DFT results

Formula & Case & Functional & Remark & Mean bond length of F bound to 3 cations (inside the film) [Å] & Mean Bader charge of F bound to 3 cations (inside the film) [e] \\
\hline
T-phase (P42/nmc) HfO₂ (001) film with 6 layers of metal ions and vacuum on both sides & both surfaces with 2 × (2 F in place of one O) per 25 Å² cell each, indexed to a 3.6 Å × 3.6 Å × 5.2 Å cell & r2SCAN+rVV10 & not checked against measurements; it may have no barrier to the lower form; only metastable & 2.22 & -0.79 \\